Crystal & Symmetry & System & Method & Maximum displacement of a host atom from its unrelaxed position [angstrom] \\
\hline
In$_{3}$Ga$_{3}$AlSb$_{7}$ & P1 & neutral Al$_\text{i}$ defect, 28-atom simulation cell & r²SCAN & 0.244 \\
Sc$_{3}$CoAl$_{3}$Sn$_{2}$ & P31m & neutral C$_\text{i}$ defect, 27-atom simulation cell & r²SCAN & 0.258 \\
Ba1 O6 Se2 Sr1 & R-3, #148 & O_i^{0} center, cell size N_atoms = 30 & HSE & 0.716 \\
ZrPd$_{14}$Sn & P4/mmm & neutral O$_\text{i}$ defect, 32-atom simulation cell & r²SCAN & 0.403 \\
Ag5Al4 & I4/mmm & neutral C interstitial, 27-atom cell & r²SCAN & 0.436 \\
LiYB$_{4}$H$_{16}$ & P-42m & neutral F$_\text{i}$ defect, 44-atom simulation cell & r²SCAN+D3(BJ) & 0.693 \\
Tl$_{2}$VF$_{6}$ & Fm-3m & neutral F$_\text{i}$ defect, 36-atom simulation cell & r²SCAN & 0.095 \\
Pd$_{8}$AuSn$_{6}$ & R-3 & neutral Pd$_\text{i}$ defect, 30-atom simulation cell & r²SCAN & 0.210 \\
BeCdHg$_{6}$Se$_{8}$ & P-42m & neutral H$_\text{i}$ defect, 32-atom simulation cell & GGA-PBEsol & 0.677 \\
BaInCrF$_{6}$ & P3m1 & neutral In$_\text{i}$ defect, 54-atom simulation cell & r²SCAN & 1.404 \\
CaMgLa$_{2}$ & P4mm & neutral O$_\text{i}$ defect, 32-atom simulation cell & r²SCAN & 0.344 \\
TaMoS$_{4}$ & R3m & neutral H$_\text{i}$ defect, 24-atom simulation cell & r²SCAN+D3(BJ) & 0.042 \\
Ca5P3H & P63/mcm & neutral Ar interstitial, 36-atom cell & r²SCAN & 1.430 \\
Sr$_{11}$Ca & P4/mmm & neutral Sr$_\text{i}$ defect, 24-atom simulation cell & r²SCAN & 2.162 \\
Ba$_{3}$Cu$_{2}$Si$_{4}$ & C2/m & neutral Si$_\text{i}$ defect, 27-atom simulation cell & r²SCAN & 1.954 \\
Sr3P2 & P-3m1 & neutral H interstitial, 30-atom cell & GGA-PBEsol & 0.325 \\
YFe$_{4}$Ni$_{8}$ & C2/m & neutral O$_\text{i}$ defect, 26-atom simulation cell & r²SCAN & 0.506 \\
CoNi$_{6}$Ge$_{4}$ & P3m1 & neutral Ge$_\text{i}$ defect, 33-atom simulation cell & r²SCAN & 2.289 \\
ordered Hf$_{1.5}$Zr$_{0.5}$N & P-3m1 & neutral Zr$_\text{i}$ defect, 36-atom simulation cell & r²SCAN & 0.276 \\
Pd$_{3}$Ni$_{5}$Ge$_{4}$ & Pm & neutral C$_\text{i}$ defect, 24-atom simulation cell & r²SCAN & 0.331 \\
Mg$_{3}$Y$_{3}$PdCuGa & P3 & neutral N$_\text{i}$ defect, 27-atom simulation cell & r²SCAN & 0.283 \\
Ga$_{5}$Al$_{3}$P$_{5}$As$_{3}$ & P1 & neutral F$_\text{i}$ defect, 32-atom simulation cell & r²SCAN & 0.305 \\
ZnSnO3 & R32 & neutral Zn interstitial, 40-atom cell & r²SCAN & 0.678 \\
PbO (lead(II) oxide) & I4/m & neutral Pb$_\text{i}$ defect, 24-atom simulation cell & r²SCAN+rVV10 & 0.847 \\